Calculated properties

At the DFT (r2SCAN) level, an ordered Hf₀.₇₅Zr₀.₂₅N(101̄2) slab in P6₃/mmc shows a vacuum work function of 2.72 eV.
At the DFT (r2SCAN) level, the (211) surface of LiCu3 in Pm-3m shows a vacuum work function of 3.74 eV.
According to DFT (r2SCAN), the (312) surface of vanadium disilicide (VSi₂) in Ccce has a vacuum work function of 4.44 eV. As measured, VSi2 (P6222) has a work function of 3.2 eV (298 K).
According to DFT (r2SCAN), a SnAuPt₂Sc₃Sb₂(112̄0) slab in P3m1 has a vacuum work function of 4.05 eV.
According to DFT (r2SCAN), the (210) surface of VFe₃ intermetallic in Fm3̄m has a vacuum work function of 4.15 eV.
According to DFT (r2SCAN), a Ga₅Ta₁₀GeC₂(011) slab in Pmma has a vacuum work function of 4.72 eV.
According to DFT (r2SCAN), the (112) surface of Ta₂ZnGa₅ intermetallic in P4̄m2 has a vacuum work function of 4.27 eV.
At the DFT (r2SCAN) level, the (101̄1) surface of Mn₂Co₄AlSn intermetallic in R3̄m shows a vacuum work function of 4.07 eV.
At the DFT (r2SCAN) level, the (111) surface of Fe₂NiPd intermetallic in P4/mmm shows a vacuum work function of 4.76 eV.
According to DFT (r2SCAN), the (011̄5) surface of CaSc₃O₄ (calcium scandium oxide) in R3̄m has a vacuum work function of 3.11 eV.
At the r2SCAN+rVV10 level, the (102) surface of InSnS₂ (indium tin sulfide) in P4/mmm shows a vacuum work function of 4.13 eV.
At the DFT (r2SCAN) level, the (101̄1) surface of YbCo₂Al₉ intermetallic in P6/mmm (no spin) shows a vacuum work function of 3.95 eV.
According to r2SCAN+rVV10, the (110) surface of Fe2HfGe in Fm-3m (no spin) has a vacuum work function of 4.30 eV.
At the DFT (r2SCAN) level, the (311) surface of Sc2ReRu in Fm-3m shows a vacuum work function of 3.44 eV.
According to DFT (r2SCAN), the (101) surface of LiMg₄Cd₂Ga intermetallic in I4/mcm has a vacuum work function of 3.75 eV.
At the r2SCAN+rVV10 level, an In₄CaSrSb₂As₂(110) slab in P2₁/m shows a vacuum work function of 3.69 eV.
According to DFT (r2SCAN), the (101̄4) surface of Fe₄CoNi₂ intermetallic in R3̄m has a vacuum work function of 4.38 eV.
At the DFT (r2SCAN) level, a Sc₅Si₂S₃(010) slab in C2/m shows a vacuum work function of 3.71 eV.
At the DFT (r2SCAN) level, the (001) surface of Nb₃W intermetallic in Cmme shows a vacuum work function of 4.65 eV.
According to r2SCAN+rVV10, the (011̄2) surface of Na₂LiCl₂ (sodium lithium chloride) in P3̄m1 has a vacuum work function of 2.61 eV.
According to DFT (r2SCAN), a Gd₃Si₂B₂(010) slab in Immm has a vacuum work function of 2.94 eV.
According to DFT-PBEsol, a SnInBa₄Sb₂O₁₂(0001) slab in R3̄m has a vacuum work function of 5.04 eV.
According to DFT (r2SCAN), a Sc₂H₂S(011̄1) slab in P3̄m1 has a vacuum work function of 2.87 eV.
At the DFT (r2SCAN) level, the (221) surface of W₃Ge (tungsten germanide) in Pm3̄n shows a vacuum work function of 4.32 eV.